the Ag-decorated Σ9 (221)[1-10] symmetric tilt grain boundary in bcc Mo (substitutional at Mo site, 1.12 solute atoms/nm²) was studied in PBEsol + Landauer transport (remark: the same calculation in r2SCAN missed its lab check on pure metals' clean boundaries; may not be converged), where its impurity-induced excess boundary resistance (resistance × area) equals -0.002 fΩ m², its ASR (area-specific resistance) equals 0.844 fΩ m², its mean electron reflectance equals 51.1 % and its G/A (Landauer) equals 0.6056 ×10¹⁵ S/m².